Crystal; Method; Remark; Migration barrier of the interstitial B [eV]
transgranular (lattice) diffusion of B in fcc Rh; DFT-r2SCAN; this method missed its lab check; 2.17